Calculated properties

According to r2SCAN+rVV10, CdCl2·2H2O in C2/m has a field gradient Vzz (H) of 3.88 ×10²¹ V/m², a field gradient's asymmetry (H) of 0.14, a quadrupole coupling size (H) of 0.268 MHz, a highest NQR line (H) of 0.210 MHz, a field gradient Vzz (Cl) of -5.25 ×10²¹ V/m² and a field gradient's asymmetry (Cl) of 0.60. According to r2SCAN, NbGe2 in I4/mmm has a field gradient Vzz (Nb) of 2.37 ×10²¹ V/m², a field gradient's asymmetry (Nb) of 0.00, a quadrupole coupling size (Nb) of 18.3 MHz, a highest NQR line (Nb) of 3.05 MHz, a field gradient Vzz (Ge) of 0.52 ×10²¹ V/m² and a field gradient's asymmetry (Ge) of 0.00. According to r2SCAN, Y3Sc3In2 in Pmmm has a field gradient Vzz (In) of -1.84 ×10²¹ V/m², a field gradient's asymmetry (In) of 0.90, a quadrupole coupling size (In) of 34.3 MHz and a highest NQR line (In) of 5.33 MHz. At the r2SCAN+U level, Cu2Mn2O7 in Fdd2 shows a field gradient Vzz (Cu) of -14.7 ×10²¹ V/m², a field gradient's asymmetry (Cu) of 0.04, a quadrupole coupling size (Cu) of 78.3 MHz, a highest NQR line (Cu) of 39.2 MHz, a field gradient Vzz (Mn) of -2.45 ×10²¹ V/m² and a field gradient's asymmetry (Mn) of 0.35. At the r2SCAN level, YMn2Si3 in Cmcm shows a field gradient Vzz (Y) of -2.77 ×10²¹ V/m², a field gradient's asymmetry (Y) of 0.32, a field gradient Vzz (Mn) of -4.39 ×10²¹ V/m², a field gradient's asymmetry (Mn) of 0.03, a quadrupole coupling size (Mn) of 35.0 MHz and a highest NQR line (Mn) of 10.5 MHz. At the r2SCAN+rVV10 level, C10H6CrO5 in P-1 shows a field gradient Vzz (Cr) of 2.60 ×10²¹ V/m², a field gradient's asymmetry (Cr) of 0.36, a quadrupole coupling size (Cr) of 9.42 MHz and a highest NQR line (Cr) of 4.81 MHz. At the r2SCAN level, Ra3SrSn2O6 in P-3m1 shows a field gradient Vzz (O) of 4.09 ×10²¹ V/m², a field gradient's asymmetry (O) of 0.51, a quadrupole coupling size (O) of 2.53 MHz and a highest NQR line (O) of 0.726 MHz. According to r2SCAN, Sr2AcTaO6 in P21/c has a field gradient Vzz (Sr) of -6.12 ×10²¹ V/m², a field gradient's asymmetry (Sr) of 0.53, a quadrupole coupling size (Sr) of 45.2 MHz, a highest NQR line (Sr) of 7.35 MHz, a field gradient Vzz (Ac) of -17.9 ×10²¹ V/m² and a field gradient's asymmetry (Ac) of 0.98. According to r2SCAN, Y2Zn3 in Immm has a field gradient Vzz (Y) of 2.68 ×10²¹ V/m² and a field gradient's asymmetry (Y) of 0.55. According to r2SCAN, Mn3C in Pnma has a field gradient Vzz (C) of -0.98 ×10²¹ V/m² and a field gradient's asymmetry (C) of 0.95. According to r2SCAN, Ca2Ag5Au4 in Fmmm has a field gradient Vzz (Ca) of 3.40 ×10²¹ V/m², a field gradient's asymmetry (Ca) of 0.17, a quadrupole coupling size (Ca) of 3.35 MHz and a highest NQR line (Ca) of 0.716 MHz. According to r2SCAN, TiFeP in Pnma has a field gradient Vzz (Ti) of -1.18 ×10²¹ V/m², a field gradient's asymmetry (Ti) of 0.72, a quadrupole coupling size (Ti) of 7.08 MHz, a highest NQR line (Ti) of 1.43 MHz, a field gradient Vzz (Fe) of 0.76 ×10²¹ V/m² and a field gradient's asymmetry (Fe) of 0.68. According to r2SCAN+rVV10, LaSeF in Pnma has a field gradient Vzz (La) of -5.16 ×10²¹ V/m², a field gradient's asymmetry (La) of 0.83, a quadrupole coupling size (La) of 25.7 MHz, a highest NQR line (La) of 5.10 MHz, a field gradient Vzz (Se) of -0.97 ×10²¹ V/m² and a field gradient's asymmetry (Se) of 0.78. According to r2SCAN, MgRu6Ga5 in Immm has a field gradient Vzz (Mg) of 0.25 ×10²¹ V/m², a field gradient's asymmetry (Mg) of 0.84, a quadrupole coupling size (Mg) of 1.21 MHz and a highest NQR line (Mg) of 0.329 MHz. According to r2SCAN, ZrPdPt2 in P4/mmm has a field gradient Vzz (Zr) of -2.11 ×10²¹ V/m², a field gradient's asymmetry (Zr) of 0.00, a quadrupole coupling size (Zr) of 8.97 MHz, a highest NQR line (Zr) of 2.69 MHz, a field gradient Vzz (Pd) of -6.84 ×10²¹ V/m² and a field gradient's asymmetry (Pd) of 0.00. According to r2SCAN, MnHC2O3 in P21/c has a field gradient Vzz (Mn) of 3.72 ×10²¹ V/m², a field gradient's asymmetry (Mn) of 0.11, a quadrupole coupling size (Mn) of 29.7 MHz, a highest NQR line (Mn) of 8.89 MHz, a field gradient Vzz (H) of 3.91 ×10²¹ V/m² and a field gradient's asymmetry (H) of 0.01.